DFT results

Fe6 cluster on Ti(0001), most stable of the structures adsorbed flat by PBEsol (remark: includes a change of the slab's own moment; the program warned about an electronic state; the slab's magnetism may be an artefact; its magnetic state differs between methods) -> closest Fe···Fe contact within the cluster 2.36 Å, nearest-neighbor distance to a surface Ti atom 2.21 Å, m$_{s}$ of the cluster (Hirshfeld, net) 9.3 μB, cluster–substrate binding energy excluding the relaxation of the detached cluster (positive = bound) 19.68 eV